DFT results

When B4NP2As [Pm] is calculated with r2SCAN+rVV10 (remark: doubtful), the mean electron mass is 0.50 electron masses.
We ran PBEsol+U on tetragonal NaZnCdGaO4 [No. 82] and found that its mean electron mass is 0.22 electron masses.
We ran rVV10 on monoclinic HfTiS4 [No. 15] (remark: doubtful) and found that its mean electron mass is 0.67 electron masses.
When rhombohedral LiYS2 [No. 160] is calculated with r²SCAN, the mean electron mass is 0.73 electron masses.
We ran GGA-PBEsol on rhombohedral Ag6As2O6SeS [No. 146] and found that its mean electron mass is 0.21 electron masses.
We ran LDA on tetragonal Li2PbGeSe4 [No. 121] and found that its mean electron mass is 0.31 electron masses.
We ran GGA-PBEsol on La3O4Cl [P4/mmm] and found that its mean electron mass is 0.59 electron masses.
We ran r²SCAN on orthorhombic Ag2GeSiS4 [No. 42] and found that its mean electron mass is 0.41 electron masses.
When rhombohedral Li2CdSnBr6 [No. 146] is calculated with AM05 (remark: doubtful), the mean electron mass is 1.04 electron masses.
We ran r²SCAN on monoclinic Ba4FeCuO6 [No. 12] (remark: doubtful: two programs disagree under PBEsol) and found that its mean electron mass is 4.63 electron masses.
We ran r2SCAN+D3(BJ)-ATM on orthorhombic BaScAgTeSe2 [No. 36] and found that its mean electron mass is 0.71 electron masses.
We ran r²SCAN on monoclinic Ga3PAsSb [No. 8] and found that its mean electron mass is 0.06 electron masses.